{"compound": "Al8 As1 P6 Sb1", "space_group": "Amm2", "system": "neutral arsenic on the phosphorus site (AsP) (site 3 of 3), 32-atom cell", "method": "DSH", "calculated widest gap near the Fermi level [eV]": 1.706, "calculated gap between filled and empty levels [eV]": 1.706}